Calculated properties

crystal, symmetry, theory, "area-weighted surface energy of the Wulff shape (MLIP-relaxed slabs, no DFT relaxation) [J m-2]", "percentage area of the dominant form in the equilibrium habit, from slabs optimised with a machine-learned interatomic potential and not DFT [%]", flatness of the Wulff polyhedron based on surface slabs relaxed only with a machine-learned force field, elongation of the Wulff construction from slabs optimized with a machine learning interatomic potential but not with DFT, ECS sphericity from MLFF-relaxed slabs without DFT relaxation
hexagonal Ba₃Ta₆Si₄O₂₆, P6̄2m, "a learned potential, on slabs that it relaxed and DFT didn't", 1.34, 62, 1, 1.1, 0.88